Calculated properties

At the MS1 level, La2Cd4Zn2GaSn (space group C222, no. 21) shows a cell volume per atom of 23.4 Å^3/atom. At the DFT (LDA) level, Ge2O3 (space group R-3, no. 148) shows a directional harmonic mean hole mass ⟨1/mh*⟩⁻¹ of 0.714 m_0, an arithmetic mean of the Voigt and Reuss shear moduli of 28.66 GPa, a VRH-averaged elastic modulus E of 73.42 GPa, a single-crystal elastic constant C11 of 233.4 GPa and a single-crystal elastic constant C12 of 72.53 GPa. According to DFT (LDA), ordered Mg0.5Zn0.5O (space group P3m1, no. 156) (ε_biax = +2% in the (0001) plane) has an elastic strain energy of 3.938 meV/atom and a mean in-plane normal stress in the tension-positive convention of 2.277 GPa. According to N12-SX, LiMgPtSb (space group F-43m, no. 216) has a theoretical band-gap energy of 0.00 eV.